DFT results

We ran HSE06 on r2SCAN geometries on an In atom (neighbours O at 2.06, 2.18, 2.20, 2.27 and 2.29 Å; nearest metal Zn at 2.92 Å; 2.08 Å from the defect) at an O vacancy (charge +1; the missing O was bonded to 2 In and 1 Ga; nearest metals In at 2.0 Å, Ga at 2.0 Å, In at 2.1 Å, Ga at 3.3 Å and Zn at 3.5 Å) in a-InGaZnO₄ obtained at a quenching rate of 3 K ps⁻¹ (remark: not checked against measurements; a learned potential made the glass; it may ionize in a larger cell; this method's Ga and In couplings were 30 to 70% too small in two measured radicals; the isotropic part lacks core polarization; this form is never the stable one in HSE06) and found that its isotropic part of the ¹¹⁵In hyperfine tensor is 898 MHz, its principal value of A(¹¹⁵In) with the smallest magnitude is 864 MHz, its ¹¹⁵In HFCC (intermediate-magnitude principal component) is 867 MHz and its principal value of A(¹¹⁵In) with the largest magnitude is 963 MHz.